Y6Mg5Sn(1 0 0) surface in Cmmm, no. 65 was studied in r²SCAN, where its E_surf equals 1.0 J/m².

Within r²SCAN, Y2Ge2O7 in P43212, no. 96 is found to have a crystal density of 5.01 g/cm^3, a formation energy ΔEcp relative to the most competing phases of 8 meV per atom and an E_coh of 6.11 eV/atom.

La3VO6 in Cmc21, no. 36 was studied in r2SCAN+U+rVV10, where its shear modulus of elasticity equals 45 GPa and its Young's modulus E equals 121 GPa.

RuRh2 in I4/mmm, no. 139 was studied in r²SCAN, where its shear modulus of elasticity equals 185 GPa and its Young's modulus E equals 459 GPa.

Ba2CaBi2 in Cmc21 was studied in G0W0 from r2SCAN (with r2SCAN's spin-orbit coupling added), where its calculated direct bandgap Eg,dir (G0W0 with SOC) equals 1.40 eV and its calculated G0W0+SOC direct–fundamental gap difference equals 0.06 eV.

Within r²SCAN, Sc3AgN(1 0 0) surface in C2/c, no. 15 is found to have an E_surf of 1.4 J/m².

Within r2SCAN+rVV10, beta-Ta2N(0001) surface is found to have an E_surf of 3.2 J/m².

Within r2SCAN+rVV10, KPt4Ge2 in P42/mnm, no. 136 is found to have a volume of 17 Å3/atom.

Within r²SCAN, CdGaON in Pca21, no. 29 is found to have a magnetic moment of 0.0 μ_B/atom.

Within HSE06, HfSeS in P3m1, no. 156 is found to have a calculated Eg of 1.5 eV.

Within r²SCAN, Ti4N in Pm-3m, no. 221 is found to have a max. atomic moment of 0.69 μB, a magnetization of 0.00 T, an unsigned degree of spin polarisation at EF of 0.00 % and a lowest energy among non-FM spin configurations, referenced to FM of -10.6 meV per magnetic atom.

Within r2SCAN+rVV10, AgZn3GaSe5 in P1 is found to have a crystal density of 5.49 g/cm^3, a formation energy ΔEcp relative to the most competing phases of 14 meV per atom and an E_coh of 3.17 eV/atom.

Within r²SCAN, Li4OBr2 in I4/mmm, no. 139 is found to have a bulk modulus K of 34 GPa.

Ti3ZnB4(0001) surface in P-6m2, no. 187 was studied in the study of adsorption in HSE06+D4 (starting from r2SCAN's structures), where its E_ads of CO (HSE06+D4) equals -3.773 eV.

ordered Sc0.125In0.875N in Cm, no. 8 was studied in G0W0 with spin-orbit coupling, where its calculated Eg equals 1.2 eV.

Within r²SCAN, Ca2CrNbO6 in P21/c is found to have a magnetic moment of 0.0 μ_B/atom.